With harmonic transition-state theory on RPBE//rev-vdW-DF2, we obtain for the reaction chd* → cyclo[CH2CHCHCHCHCH]* + H* on Ru(0001) precovered with 1.3 hfac per nm² (1.59 nm² cell, chd: 1,3-cyclohexadiene, hfac: hexafluoroacetylacetonate) (remark: any barrier to entering the layer is left out; may be too fast, as any rise to the separated fragments isn't counted) a log10 of the reaction probability per collision from the gas (300 °C, if the layer doesn't block it) of 0.0.